First-principles data

[DFT-LDA] TlO4Br in Pnma, (001) surface, 7.6 Å film: ionization potential = 7.46 eV
[PBEsol+DMFT] Pd₈GaTe₂ in P-1: largest local d moment surviving at long times in the paramagnet = 0.020 μB, max. instantaneous d moment = 0.691 μB, quasiparticle mass enhancement 1/Z = 1.040
[r²SCAN] Hf₃CuZn₈ in Cm, neutral Zn vacancy (site 1 of 4), 36-atom supercell, elemental reference states: E_form = 0.70 eV
[r²SCAN] (0001) Zr₃NO surface in R-3, 10.4 Å thick: surface energy γ = 1.80 J/m2
[GGA-PBEsol] TaNbN₂ in P-3m1, neutral Ta vacancy, 36-atom supercell, elemental reference states: E_form = 2.97 eV
[optB88-vdW] La₄B₂N₅ in C2/m: density of states within about 0.4 eV of the Fermi energy = 0.131 states/eV per atom
[PBEsol+DMFT] C40 chromium disilicide, Cd incorporated on the Si sublattice, 1-in-18 replacement: largest local d moment surviving at long times in the paramagnet = 0.324 μB, max. instantaneous d moment = 1.889 μB
[PBE0-1/3] Ba₂CaSnTe₄ in P2/m: theoretical bandgap energy = 3.14 eV
[r2SCAN+SOC] YPd₃Al₂ in P6₃/mmc, neutral Al vacancy, 36-atom host supercell: density of states within about 0.4 eV of the Fermi energy = 0.420 states/eV per atom
[GGA-PBEsol] Sc₂MnS₄ in I4₁/amd, Y incorporated on the Sc sublattice, 1-in-8 replacement (remark: not the ground state): substitution energy = -0.21 eV
[GGA-PBEsol] (100) Pd₈Cu₂In surface in C2/m, 13.2 Å thick (remark: doubtful): density of states within about 0.2 eV of the Fermi energy = 0.948 states/eV per atom
[HSEsol] RhCu₈ in I4/mmm, Pt incorporated on the Cu sublattice (next to 10 Cu and 2 Rh), 1-in-24 replacement: density of states within about 0.4 eV of the Fermi energy = 0.311 states/eV per atom